PBE+D4 run on In2Ga2SSe3 in P3m1 finished: directional harmonic mean hole mass ⟨1/m_h*⟩⁻¹ = 0.190 m_0
RPBE run on SnSi11 in Cm (remark: doubtful: the gap is so narrow that the bands may be inverted) finished: directional harmonic mean hole mass ⟨1/m_h*⟩⁻¹ = 0.250 m_0
r²SCAN run on TaCu3As2I2 in Cmm2 finished: directional harmonic mean hole mass ⟨1/m_h*⟩⁻¹ = 0.437 m_0
GLLB-SC run on GaAlN2 in P3m1, +1.6% biaxial strain in the (0001) plane, other dimensions held finished: directional harmonic mean hole mass ⟨1/m_h*⟩⁻¹ = 0.799 m_0
r²SCAN run on GaCu2ScO4 in P-3m1, under an applied pressure of 3 GPa (remark: doubtful) finished: directional harmonic mean hole mass ⟨1/m_h*⟩⁻¹ = 1.867 m_0
PBE+D4 run on ordered Mg0.25Cd0.5Zn0.25O in Pm finished: directional harmonic mean hole mass ⟨1/m_h*⟩⁻¹ = 0.422 m_0
r²SCAN run on ordered CaZr0.5Hf0.5O3 in P4/mmm (remark: doubtful) finished: directional harmonic mean hole mass ⟨1/m_h*⟩⁻¹ = 1.299 m_0
rev-vdW-DF2 run on AlBP2 in Pmm2 finished: directional harmonic mean hole mass ⟨1/m_h*⟩⁻¹ = 0.515 m_0
rev-vdW-DF2 run on ordered W0.5Mo0.5O3 in Pm, (001) plane strained biaxially by +3.6% finished: directional harmonic mean hole mass ⟨1/m_h*⟩⁻¹ = 2.300 m_0, strain energy = 25.67 meV/atom, half-trace of the in-plane stress tensor (compression negative) = 8.372 GPa
PBE run on ordered Mg0.5Zn0.5O in R-3m, (0001) plane strained biaxially by +2.25% finished: directional harmonic mean hole mass ⟨1/m_h*⟩⁻¹ = 1.223 m_0, strain energy = 9.727 meV/atom, half-trace of the in-plane stress tensor (compression negative) = 7.002 GPa
PBEsol run on Li6SbBi in R-3m, +1% equibiaxial strain in (0001), other strain components zero finished: directional harmonic mean hole mass ⟨1/m_h*⟩⁻¹ = 0.219 m_0, strain energy = 0.739 meV/atom, half-trace of the in-plane stress tensor (compression negative) = 0.910 GPa
r²SCAN run on SnHfSr2O6 in P4/mmm (remark: doubtful) finished: directional harmonic mean hole mass ⟨1/m_h*⟩⁻¹ = 1.353 m_0
PBE+U run on CSiO4 in C2 (remark: doubtful) finished: directional harmonic mean hole mass ⟨1/m_h*⟩⁻¹ = 3.485 m_0
PBEsol run on LiGaMo2O8 in P-1, -2.4% biaxial strain in the (010) plane (remark: doubtful: two programs disagree under PBEsol) finished: directional harmonic mean hole mass ⟨1/m_h*⟩⁻¹ = 5.133 m_0
PBE run on Cs2Zn3N2Te in P6/mmm finished: directional harmonic mean hole mass ⟨1/m_h*⟩⁻¹ = 0.507 m_0
r²SCAN run on pyrochlore indium germanate, +3.6% equibiaxial strain in (001), other strain components zero (remark: doubtful) finished: directional harmonic mean hole mass ⟨1/m_h*⟩⁻¹ = 1.774 m_0, strain energy = 40.79 meV/atom
LDA run on Zn3InGaO6 in R3m, +3.6% biaxial strain in the (0001) plane, other dimensions held finished: directional harmonic mean hole mass ⟨1/m_h*⟩⁻¹ = 0.982 m_0, strain energy = 33.29 meV/atom, half-trace of the in-plane stress tensor (compression negative) = 11.83 GPa
revTPSS run on In3Sc2YN6 in C2/m, +1.5% equibiaxial strain in (010), other strain components zero (remark: doubtful) finished: directional harmonic mean hole mass ⟨1/m_h*⟩⁻¹ = 0.566 m_0
RPBE run on ordered Ba0.5Ca0.5TiO3 in P4/mmm (remark: doubtful) finished: directional harmonic mean hole mass ⟨1/m_h*⟩⁻¹ = 1.204 m_0
PBEsol run on H4NF phase I, (0001) plane strained biaxially by -0.5% (remark: doubtful) finished: directional harmonic mean hole mass ⟨1/m_h*⟩⁻¹ = 5.586 m_0
LDA run on GaAlO3 in R32 (remark: doubtful) finished: directional harmonic mean hole mass ⟨1/m_h*⟩⁻¹ = 1.457 m_0
PBE+D3(BJ) run on ordered W0.5Mo0.5S0.75Se1.25 in P3m1, (0001) plane strained biaxially by -3% finished: directional harmonic mean hole mass ⟨1/m_h*⟩⁻¹ = 1.426 m_0, strain energy = 28.40 meV/atom, half-trace of the in-plane stress tensor (compression negative) = -8.381 GPa
PBE run on ordered Mg0.8Zn0.2O in C2/m finished: directional harmonic mean hole mass ⟨1/m_h*⟩⁻¹ = 1.249 m_0, G_Hill = 104.2 GPa, VRH-averaged elastic modulus E = 255.3 GPa, Poisson's ratio (Voigt–Reuss–Hill average) = 0.224, polycrystalline longitudinal elastic wave velocity v_l = 8.406 km/s
PBE run on HfAl2PbO6 in Imm2 finished: directional harmonic mean hole mass ⟨1/m_h*⟩⁻¹ = 1.270 m_0
rev-vdW-DF2 run on PbCdO2, 2D form, biaxial in-plane strain ε = -1% finished: directional harmonic mean hole mass ⟨1/m_h*⟩⁻¹ = 0.646 m_0, strain energy = 2.078 meV/atom, mean in-plane stress (σ_xx + σ_yy)/2 (negative in compression) = -0.591 N/m
LDA run on Ge5HfN8 in I-4 (remark: doubtful) finished: directional harmonic mean hole mass ⟨1/m_h*⟩⁻¹ = 1.047 m_0
PBEsol run on zirconium silicate in I41/amd finished: directional harmonic mean hole mass ⟨1/m_h*⟩⁻¹ = 2.323 m_0
SCAN run on ScInO3 in R-3c finished: directional harmonic mean hole mass ⟨1/m_h*⟩⁻¹ = 0.814 m_0
LDA run on silica in Ima2 (remark: doubtful) finished: directional harmonic mean hole mass ⟨1/m_h*⟩⁻¹ = 4.402 m_0
r²SCAN run on silicon phosphide, 2D form, biaxial in-plane strain ε = -2% finished: directional harmonic mean hole mass ⟨1/m_h*⟩⁻¹ = 0.393 m_0
r²SCAN run on spinel manganese gallate (remark: doubtful) finished: directional harmonic mean hole mass ⟨1/m_h*⟩⁻¹ = 3.500 m_0
GFN1-xTB (tight binding) run on boron nitride in Fmm2, uniaxial strain ∥ [100]: +2.4%, transverse dimensions constant (remark: doubtful) finished: directional harmonic mean hole mass ⟨1/m_h*⟩⁻¹ = 1.405 m_0